First-principles data

ScIn3N4 [Pm, #6] by PBEsol -> hole conductivity effective mass (directional harmonic mean) 0.321 m₀
y-yttrium disilicate, uniaxially strained by +1% along [100] by HSE06@PBE -> computed minimum direct energy gap 7.162 eV
Ti6InSb [P-6m2, #187], under an applied pressure of 7.5 GPa by MACE-MPA-0 (machine-learned potential) -> cell volume per atom 16.9 Å3/atom
rutile (titanium dioxide), under an applied pressure of 2.5 GPa by LDA -> computed minimum direct energy gap 1.754 eV; vs measured: TiO2 (rutile, P42/mnm) at ambient pressure: smallest direct gap 3.2 eV
W2Ti2Si3Ge [Pmm2, #25] by SCAN -> computed band gap 0.00 eV
wurtzite beryllium telluride by RPBE (remark: doubtful: it includes the strain energy of another functional's geometry) -> relative energy vs. the sphalerite-type polymorph 7.86 meV per atom
InGaSe3 [R3c, #161] by MACE-MPA-0 (machine-learned potential) -> elastic stiffness constant C11 51.31 GPa, elastic stiffness constant C12 74.62 GPa, elastic stiffness constant C13 13.41 GPa, elastic stiffness constant C33 50.94 GPa, elastic stiffness constant C44 -2.51 GPa
In2GaAl3P6 [P-4m2, #115], (110) biaxial strain, ε = -3% by HSE06@PBE -> computed band gap 1.97 eV
cubic CaVO3 by PBEsol -> D(E) averaged from about 0.2 eV below to about 0.2 eV above E_F 0.315 states/eV per atom, degree of spin polarisation around E_F 13.98 %, maximum local spin moment 0.303 μ_B
AgLiTaNbO6 [R3, #146], uniaxially strained by +2% along [0001] by PBE0@PBE -> computed minimum direct energy gap 5.051 eV
K6SbPTe8 [Amm2, #38] by PBE -> cell volume per atom 39.8 Å3/atom
Bi2Se2Te, atomically thin sheet by PBE -> computed minimum direct energy gap 1.209 eV